DFT results

r2SCAN predicts that BaCuCrSe3 in P21/m, monoclinic (T = 600 K) has a median mean free path Λ of thermal energy carriers of 16 nm, a median group velocity of heat-carrying phonons of 2.2 km s⁻¹ and a median heat-carrier lifetime of 7.5 ps.